[LAK on r2SCAN geometries] amorphous In-Ga mixed oxide with a molar In-to-Ga ratio of 2:1, H atom (neighbours In at 1.75 Å (which has 6 O); nearest O at 2.49 and 2.55 Å) at interstitial H (charge -1; as H on metal; nearest metals In at 1.7 Å, Ga at 2.6 Å, In at 2.8 Å, In at 3.0 Å and In at 3.4 Å) (remark: such values missed their lab check, which had only other elements; a learned potential made the glass; usually not the lowest form at this charge; includes a lasting rearrangement of the glass): C_Q(²H) = 0.062 MHz, electric-field-gradient (EFG) asymmetry η = 0.07